- In1 O4 Sc1 Zn1 (space group R3m), Zn(In)[0], 28-atom host supercell: DFT (PBEsol) mean radial shift ⟨Δr⟩ of the defect's first neighbours (negative if inward) -0.032 angstrom, maximum host-atom displacement 0.067 angstrom
- Ag1 Al1 Cu1 (space group I4mm): EAM (force field) mean atomic volume 15.7 Å^3/atom
- Cr5 Si2 V1 (space group P-4m2): DFT (PBEsol) formation energy from the elements -0.45 eV atom⁻¹
- Co2 O6 Sn1 Ti1 (space group R3): PBE+rVV10L (remark: doubtful: it includes the strain energy of another functional's geometry) formation energy from the elements -1.68 eV atom⁻¹
- HgCdSeTe (space group R3m), (11-20) surface, 4.6 Å film: PBE+D3 ionization potential (IP) 5.30 eV
- Br4 Cd3 Cl2 (space group P-1): r²SCAN+D4 CBM effective mass 0.32 m_0
- Fe2 Ge2 La1 (space group I4/mmm): DFT (PBEsol) density of states within about 0.2 eV of the Fermi energy 0.765 states/eV per atom
- SnGeO4 (space group Cmmm), neutral O vacancy (next to 1 Ge and 2 Sn), 24-atom cell, from the pure elements: optB86b-vdW (remark: doubtful: it includes the strain energy of another functional's geometry) formation enthalpy 3.96 eV
- Sb2 Se2 Te1 (space group R-3m), isolated sheet, 1 ML: PBE+D3(BJ) formation energy from the elements -0.12 eV atom⁻¹
- ordered Sb2S1.5Se1.5 (space group Pm), isolated sheet, 2L: PBE+D3(BJ) mean nearest-neighbour distance 2.590 angstrom, thickness excluding van der Waals radii 10.95 angstrom, average interlayer spacing 5.787 angstrom
- AlSb (space group F-43m), (110) surface, 4.4 Å film: r2SCAN meta-GGA electron affinity χ 3.69 eV [measured: electron affinity 3.65 eV (single crystal, (110) face, photoelectric threshold minus gap)]
- Al1 In1 O3 (10-10) (space group P63/mmc), t_film = 11.3 Å: DFT (PBEsol) ionization potential (IP) 5.65 eV
- ordered PdGe0.5Si0.5 (space group Pmc21): DFT (PBEsol) density ρ 8.571 g/cm³, mean nearest-neighbour distance 2.456 angstrom, lattice parameter a 3.478 angstrom, length of lattice vector b 6.164 angstrom, c lattice constant 5.668 angstrom, mean separation ⟨d⟩ between palladium and its 10 closest neighbors 2.688 angstrom
- Al4 As5 Ga2 P1 (space group Cm), Sb(As) (site 1 of 5), 1 of 15 replaced: PBE+D3(BJ) (remark: doubtful: it includes the strain energy of another functional's geometry) energy of substitution 0.89 eV
- Lu1 Ru2 Si2 (space group I4/mmm): r2SCAN meta-GGA density of states within about 0.4 eV of the Fermi energy 0.449 states/eV per atom
- Cu1 La2 Si3 (space group P-6m2), Ba(La), 1 of 8 replaced: DFT (PBEsol) lattice parameter a 4.108 angstrom, c lattice constant 8.679 angstrom, average distance from the dopant site to its 12 nearest neighbors 3.267 angstrom, volumetric strain based on volume per atom 2.076 %